Q: What does PBE give for strontium rhodium tantalum oxide (Sr₂RhTaO₆) in P2₁/c, #14?
A: The net magnetization is 0.0 Bohr magnetons per atom.

Task: estimate the r²SCAN result for YSiBO₅ in P3₁, #144.
Answer: density 4.12 g/cc and E_coh 6.87 eV/atom

Q: What does PBE give for the Sc-V-Ni-Sn compound ScVNi₂Sn₂ in P-4m2, #115?
A: The net magnetization is 0.0 Bohr magnetons per atom.

Q: What does r²SCAN give for Cu3Cl4 in P-43m?
A: The enthalpy of formation is -0.7 eV/atom.

Q: What does PBE give for L12 U₃Si?
A: The enthalpy of formation is -0.2 eV/atom.
In experiments on U3Si (I4/mcm), the formation enthalpy is -22 kcal/mol (298 K).

Q: What does HSE06 give for TiTcS₂Br₂ in Imm2, #44?
A: The theoretical minimum direct band gap is 1.52 eV.

Task: estimate the r²SCAN result for thallium mercury fluoride (TlHgF₃) in Pm-3m, #221.
Answer: net magnetization 0.0 Bohr magnetons per atom

Task: estimate the r²SCAN result for Li3Sc3Ni2Sn3 in P3m1.
Answer: density 5.59 g/cc and E_coh 3.81 eV/atom